Simulation summary

HSE06@PBE predicts that the (010) surface of In2AlP3 in Imm2 (18.2 Å film) has a calculated smallest valence-to-conduction band gap at the same k-point of 2.231 eV. PET-MAD-S 1.6 (machine-learned potential) predicts that K4AgAuSb2 in C2/m has an isotropic shear modulus μ (Hill approximation) of 7.68 GPa and a Young's modulus (Voigt–Reuss–Hill average) of 19.99 GPa. PBE predicts that a (11-20)-oriented Cd2Zn3S5 surface in R3m (7.9 Å film) has a calculated bandgap energy of 2.06 eV. optB88-vdW gives Au4In4SnSb3 in Amm2 an electronic density of states near the Fermi level (within about 0.4 eV) of 0.400 states/eV per atom.